(101)-oriented alpha-cristobalite SiO2 with 4.9 Q3 Si-OH surface sites per nm², loss peak (mostly the O-H stretch of hydrogen-bonded OH bonded to Hf and Si) in the infrared difference spectrum (after less before, reacting groups only, field normal to the surface, 20 cm-1 line width) of the step O-HfI3* + H2S → O-HfI2(SH)* + HI (earlier: HfI4 binds at O-H and loses I as HI), lateral cell size 1.6 nm²
functional: r²SCAN+rVV10
remark: such values missed their lab check in r2SCAN+rVV10; the product may have lower forms
harmonic frequency: 3491 cm^-1